Computed values

Crystal; Case; Theory; Remark; Energy to remove one atom from the cluster as an isolated adatom [eV]; Energy cost of dividing into two surface-bound clusters with 2 and 2 atoms [eV]
supported Fe_4 cluster on a single layer of WS2; lowest form found, unreacted with the surface; PBEsol; "the same calculation in r2SCAN+rVV10 missed its lab check; rests on an intact structure that is metastable against reacting with the surface"; 1.72; 2.14